At the DFT-LDA level, the (11-20) surface of LiGeBiTe3 in P3m1 (8.5 Å film) (remark: doubtful: it includes the strain energy of another functional's geometry) shows an E_surf of 0.4 J/m².
According to GGA-PBEsol, CuAuBa₂ (110) in Amm2, No. 38 (slab thickness = 9.7 Å) has an E_surf of 0.5 J/m².
According to SevenNet-0 (machine-learned potential), the (010) surface of Ga3NPAs in Imm2 (3.7 Å film) has an E_surf of 0.4 J/m².
At the PET-OMAD-S (machine-learned potential) level, PtPdAs₄ (001) in P2₁/c, No. 14 (slab thickness = 6.0 Å) shows an E_surf of 1.0 J/m².
At the r²SCAN level, Al₃PtHf₃Ge₂ (10-10) in P-62m, No. 189 (slab thickness = 5.9 Å) shows an E_surf of 1.4 J/m².
At the r²SCAN+D3(BJ)-ATM+SOC level, SnOsNbLi (110) in F-43m, No. 216 (slab thickness = 13.4 Å) (remark: doubtful: it includes the strain energy of another functional's geometry) shows an E_surf of 2.3 J/m².
At the PET-OMat-S (machine-learned potential) level, the (100) surface of Y3Sc2InN6 in C2/m (5.0 Å film) shows an E_surf of 2.6 J/m².
According to PET-MAD-S 1.6 (machine-learned potential), BiPtSe (001) in P2₁3, No. 198 (slab thickness = 9.7 Å) has an E_surf of 0.5 J/m².